Computed values

NH4NiWSe4 (No. 1) / r2SCAN+rVV10 shifted to the HSE06 gap / direct absorption coefficient at 589 nm: 6.5 per μm
MgIrZnSi (No. 164) / r²SCAN / electric field gradient Vzz at Ir: -4.83 ×10²¹ V/m² / η of the EFG at Ir: 0.00 / Ir quadrupolar coupling constant CQ (absolute value): 95.3 MHz / highest-frequency Ir NQR line: 47.7 MHz
PON (No. 24) / r²SCAN / root-mean-square displacement of nitrogen atoms along a at 298 K: 0.079 Å / r.m.s. amplitude of vibration of nitrogen parallel to the b axis at 298 K: 0.084 Å / u_rms,∥c(N, 298 K): 0.089 Å
Hf2RhIr (Pmmn) / r²SCAN / electric field gradient Vzz at Hf: 5.56 ×10²¹ V/m² / η of the EFG at Hf: 0.21 / Hf quadrupolar coupling constant CQ (absolute value): 453 MHz / highest-frequency Hf NQR line: 96.7 MHz / electric field gradient Vzz at Rh: 0.16 ×10²¹ V/m² / η of the EFG at Rh: 0.13
Au2F (C2), 197Au Mössbauer spectrum / r²SCAN / electric quadrupole splitting at the gold nucleus: -1.37 mm/s / electric field gradient Vzz at Au: -12.9 ×10²¹ V/m² / η of the EFG at Au: 0.12
Zn2GaO2N (No. 36), sulfur-for-nitrogen substitution (SN), Δμ from equilibrium with the host's decomposition products / r2SCAN with HSE06 band edges (remark: further charges may be stable) / defect formation enthalpy with the Fermi energy at midgap: 0.27 eV
La2Mg4CoRh (No. 38) / r2SCAN+SOC / magnetocrystalline anisotropy coefficient: 0.11 MJ/m³ / E_MAE: 0.13 meV per magnetic atom
ScIrGe (Pnma) / r²SCAN / Ir quadrupolar coupling constant CQ (absolute value): 276 MHz / highest-frequency Ir NQR line: 148 MHz
Zr3Au2Zn7 (No. 166) / r²SCAN / electric field gradient Vzz at Au: -7.07 ×10²¹ V/m² / η of the EFG at Au: 0.00 / Au quadrupolar coupling constant CQ (absolute value): 93.5 MHz / highest-frequency Au NQR line: 46.7 MHz
Rb4NpO6 (No. 167) / HSE / calculated smallest direct gap: 1.36 eV
MnC6H2O4N2·2H2O (P-1) / r2SCAN+SOC / magnetocrystalline anisotropy coefficient: 0.010 MJ/m³ / E_MAE: 0.013 meV per magnetic atom
monoclinic Ba2TiO4, carbon-for-oxygen substitution (CO), crystallographic site 4e, x/a = 0.14, y/b = 0.68, z/c = 0.64 / r2SCAN with HSE06 band edges (remark: further charges may be stable) / number of unpaired electrons in the +2 charge state: 0.00
inverse spinel MgGa2O4 (No. 74), hole-type charge carriers / HSE06+SOC / (S²σ/τ)_max at room temperature: 21 ×10¹⁰ W/(m K² s) / (S²σ/τ)_max at T = 600 K: 47 ×10¹⁰ W/(m K² s) / (S²σ/τ)_max at T = 900 K: 61 ×10¹⁰ W/(m K² s)
P-4m2 AlInAs2(001) [zincblende (100)] on F-43m InP(100), fit 2 / r2SCAN+rVV10 / interface dipole Δ: 0.19 eV
TiCo2Pt (P4/mmm) / r²SCAN / η of the EFG at Co: 0.11
Amm2 BaTiO3(100) on I4/mmm Sr2ZnN2(001) / r2SCAN+rVV10 with HSE06 band edges / valence band lineup (film measured from the substrate): -0.88 eV / conduction band lineup (film measured from the substrate): 1.02 eV
Ba2MgAu (No. 160) / r2SCAN+rVV10 / plasma frequency ωp: 2.36 eV / root mean square (RMS) electron velocity on the Fermi surface: 3.21 ×10⁵ m/s / product of resistivity and mean free path: 31.1 ×10⁻¹⁶ Ω m² / lowest plasma frequency ωp: 1.70 eV / largest intraband plasma frequency: 2.62 eV / product of bulk resistivity and mean free path (ρ0λ) along the optimal axis: 26.1 ×10⁻¹⁶ Ω m²
WSi2 deposited on InGaAs2(001) / r2SCAN with HSE06 band edges (remark: this method failed a lab check: a barrier's change between two contacts on one III–V crystal; this method failed a lab check: a barrier's change between two nitrides or other such compounds on Si or Ge) / n-type barrier height: -0.03 eV / p-type barrier height: 0.54 eV
Ba2RuIrO6 (R-3m) / r2SCAN+SOC / Ru orbital moment for magnetization along the c axis: 0.018 μB
Fe6Co (R-3m) / r²SCAN / bulk modulus K: 185 GPa
Sr3Mg2 (No. 167) / r²SCAN / cohesive energy (E_coh): 1.75 eV per atom / DOS(EF): 0.75 per eV per atom / γ_band: 8.90 mJ/(mol K²) / theoretical density: 2.50 g/cc
Fe2Rh6Pt (No. 12) / r2SCAN+SOC / Fe orbital moment for magnetization along the b axis: 0.058 μB / m_orb(Fe) for M ∥ [0.22 0 1]: 0.062 μB
K2Pb(SO4)2 (No. 166), chlorine-for-oxygen substitution (ClO), Wyck. 6c, x/a = 0, y/b = 0, z/c = 0.33 / r2SCAN with HSE06 band edges / number of unpaired electrons in the +1 charge state: 0.00 / number of unpaired electrons in the 0 charge state: 1 / number of unpaired electrons in the -1 charge state: 0.00
Pd2PtIn (No. 59) / r²SCAN / electric field gradient Vzz at Pt: 3.67 ×10²¹ V/m² / η of the EFG at Pt: 1
zinc-blende InAs (F-43m), As on In's site / DD-RSH-CAM (remark: further charges may be stable) / (+/2+) charge transition level above the VBM: 0.32 eV / (+/2+) charge transition level below the CBM: 0.15 eV
Mg6AuIn2 (No. 189), 197Au Mössbauer spectroscopy / r²SCAN / electric quadrupole splitting at the gold nucleus: 1.86 mm/s / electric field gradient Vzz at Au: 17.5 ×10²¹ V/m² / η of the EFG at Au: 0.00
Mo2Pt (I41/amd) / r²SCAN / electric field gradient Vzz at Pt: -4.04 ×10²¹ V/m² / η of the EFG at Pt: 0.42
AuIrI4 (No. 15) / r2SCAN+rVV10 / electric field gradient Vzz at Au: -39.4 ×10²¹ V/m² / η of the EFG at Au: 0.04 / Au quadrupolar coupling constant CQ (absolute value): 522 MHz / highest-frequency Au NQR line: 261 MHz / electric field gradient Vzz at Ir: 3.17 ×10²¹ V/m² / η of the EFG at Ir: 0.21
Ti3Co2Ga (No. 123) / r2SCAN+SOC / magnetocrystalline anisotropy coefficient: -0.038 MJ/m³ / E_MAE: -0.010 meV per magnetic atom
YAu3 (P63/mmc) / r²SCAN / electric field gradient Vzz at Au: -8.88 ×10²¹ V/m² / η of the EFG at Au: 0.53 / Au quadrupolar coupling constant CQ (absolute value): 117 MHz / highest-frequency Au NQR line: 61.4 MHz
Mg6PtAu2 (No. 189) / r²SCAN / electric field gradient Vzz at Pt: 5.25 ×10²¹ V/m² / η of the EFG at Pt: 0.00 / electric field gradient Vzz at Au: 3.44 ×10²¹ V/m² / η of the EFG at Au: 0.00 / Au quadrupolar coupling constant CQ (absolute value): 45.5 MHz / highest-frequency Au NQR line: 22.8 MHz
La2PdPt6B (No. 166) / r²SCAN / B quadrupolar coupling constant CQ (absolute value): 0.142 MHz